an O vacancy with added H near the interface of Al2O3 on As-terminated GaAs(001), 1.8 Å into the amorphous Al2O3 from interface 1, the upper As-terminated (001) face of GaAs against Al2O3; r2SCAN meta-GGA (remark: one site in one model; one charge is only metastable; its depth differs with its charge; the same calculation in HSE06 missed its lab check); transition level above valence band of GaAs (0/-1) -0.54 eV
As on Ga's site near the interface of HfO2 on GaAs(110), 7.1 Å into the GaAs from interface 2, the lower (110) face of GaAs against HfO2, at a site bonded to 4 As; HSE06 hybrid DFT (remark: one site in one model; one charge is only metastable; this method missed its lab check); transition level above valence band of GaAs (0/-1) 1.56 eV; transition level below conduction band of GaAs (0/-1) -0.31 eV; transition level above valence band of amorphous HfO2 (0/-1) 4.75 eV; transition level below conduction band of amorphous HfO2 (0/-1) 0.80 eV; transition level above valence band of GaAs (0/-2) 1.45 eV; transition level below conduction band of GaAs (0/-2) -0.21 eV
V_As near the interface of coherently strained In0.5Ga0.5P on GaAs(001), 2.1 Å inside the GaAs layer from interface no. 1, 4-fold Ga coordination; HISS (remark: one site in one model; a metastable level in HSE06; the defect moves or rebonds away from this site; includes a wider rearrangement of the stack; not converged with the cell's size; the same calculation in HSE06 missed its lab check); transition level above valence band of GaAs (-2/-3) 0.77 eV